Compound, Symmetry, System, Method, Remark, E_surf [J m⁻²]
TiWC2, "P6_3/mmc, hexagonal", (10-12) slab, DFT (r2SCAN), -, 3.2
TlSe-type TlInS2, -, (110) slab, r2SCAN+rVV10, -, 0.3
Ti6Ru6OsAl, "C2/m, monoclinic", (100) slab, DFT (r2SCAN), -, 3.1
Ti3AgAu2Al3, "Cmcm, orthorhombic", (100) slab, DFT (r2SCAN), -, 1.4
Sc5Pd4Pt5ZnSn4, "I-4, tetragonal", (211) slab, DFT (r2SCAN), -, 1.3
Sr2HfO4, "Pbca, orthorhombic", (001) slab, DFT (r2SCAN), -, 0.8
TaNbAuN, "Cmcm, orthorhombic", (150) slab, DFT (r2SCAN), -, 1.8
HfCo3B2, "P6/mmm, hexagonal", "(11-20) slab, no spin", DFT (r2SCAN), -, 3.2
Hf5Re3Hg3, "P4/mmm, tetragonal", (001) slab, DFT (r2SCAN), -, 0.6
Bi23IrO36, "P1, triclinic", (21-2) slab, DFT (r2SCAN), may be polar, 0.4
TaW2Pd, "P4_2/mmc, tetragonal", (221) slab, DFT (r2SCAN), -, 2.9
sulvanite-type Cu3NbS4, -, "(100) slab, another cut", DFT (r2SCAN), may be polar, 0.7
TiCoRh2, "P4/mmm, tetragonal", (212) slab, DFT (r2SCAN), -, 2.5
Mn3AlI7, "R-3, rhombohedral", (01-12) slab, r2SCAN+U+rVV10, -, 0.2
PdSnTe, "P2_13, cubic", (211) slab, DFT (r2SCAN), -, 0.7
Ca2ScO3, "Immm, orthorhombic", (103) slab, DFT (r2SCAN), -, 0.8